[HSE06 hybrid DFT] chromium tantalate (#109) (remark: the magnetic order is undecided): maximum local magnetic moment = 2.46 Bohr magnetons, magnetisation μ_0M = 0.00 T, energy gain of the FM state over the most stable alternative spin configuration = -1 meV per magnetic atom
[r2SCAN meta-GGA] V3Pd21In8 (Fm-3m): maximum local magnetic moment = 1.85 Bohr magnetons, magnetisation μ_0M = 0.00 T, absolute value of the spin polarization at E_F = 0.00 %, energy gain of the FM state over the most stable alternative spin configuration = -70.9 meV per magnetic atom
[r2SCAN meta-GGA] RePt7 (#225): maximum local magnetic moment = 1.07 Bohr magnetons, magnetisation μ_0M = 0.22 T, absolute value of the spin polarization at E_F = 6 %, energy gain of the FM state over the most stable alternative spin configuration = 6.9 meV per magnetic atom
[r²SCAN+U] Mg13Ni4VO18 (#129) (remark: the magnetic order is undecided): maximum local magnetic moment = 2.23 Bohr magnetons, magnetisation μ_0M = 0.00 T, energy gain of the FM state over the most stable alternative spin configuration = -35 meV per magnetic atom
[HSE06 hybrid DFT] Ba7Cu8HgSi16O48 (#1) (remark: the magnetic order is undecided): maximum local magnetic moment = 0.74 Bohr magnetons, magnetisation μ_0M = 0.00 T, energy gain of the FM state over the most stable alternative spin configuration = -2.2 meV per magnetic atom
[r2SCAN meta-GGA] Tl4RhRu3O14 (R-3m) (remark: the magnetic order is undecided): maximum local magnetic moment = 1.23 Bohr magnetons, magnetisation μ_0M = 0.10 T, absolute value of the spin polarization at E_F = 28 %, energy gain of the FM state over the most stable alternative spin configuration = -16 meV per magnetic atom
[r²SCAN+U] RaMnO3 (#194): maximum local magnetic moment = 2.55 Bohr magnetons, magnetisation μ_0M = 0.00 T, energy gain of the FM state over the most stable alternative spin configuration = -103 meV per magnetic atom
[r²SCAN+U] AuGe7V16O48 (#1) (remark: the magnetic order is undecided): maximum local magnetic moment = 0.83 Bohr magnetons
[r2SCAN meta-GGA] CrIr2 (#71): maximum local magnetic moment = 2.38 Bohr magnetons, magnetisation μ_0M = 0.00 T, absolute value of the spin polarization at E_F = 0.00 %, energy gain of the FM state over the most stable alternative spin configuration = -190 meV per magnetic atom
[r2SCAN meta-GGA] AgCo2O4 (#227): maximum local magnetic moment = 0.23 Bohr magnetons, magnetisation μ_0M = 0.16 T, energy gain of the FM state over the most stable alternative spin configuration = 21 meV per magnetic atom
[r2SCAN meta-GGA] Gd2CrMo2O12 (#32) (remark: the magnetic order is undecided): maximum local magnetic moment = 6.85 Bohr magnetons, magnetisation μ_0M = 0.00 T, energy gain of the FM state over the most stable alternative spin configuration = 0.0 meV per magnetic atom
[r2SCAN meta-GGA] Fe5As2Te2 (#12): maximum local magnetic moment = 2.93 Bohr magnetons, magnetisation μ_0M = 0.99 T, absolute value of the spin polarization at E_F = 11 %, energy gain of the FM state over the most stable alternative spin configuration = 12 meV per magnetic atom